Calculated properties

short-circuited Pt/BaTiO3/Pt heterostructure (tetragonal P4mm film, all layers (001)-oriented), 25-cation-plane film, BaO-ended, fcc Pt epitaxially strained to the film, abrupt interfaces, one polar domain, at the interface at the tail of the polarization; r2SCAN+rVV10 (remark: not checked against measurements); 2D density of O(film)···Pt(electrode) close contacts: 6.4 per nm²; minimum O(film)–Pt(electrode) interatomic distance d_min: 2.10 Å; mean contact distance between the film's oxygen and the electrode's platinum atoms: 2.10 Å; 2D density of Ba(film)···Pt(electrode) close contacts: 31.8 per nm²; minimum Ba(film)–Pt(electrode) interatomic distance d_min: 2.89 Å; mean contact distance between the film's barium and the electrode's platinum atoms: 3.55 Å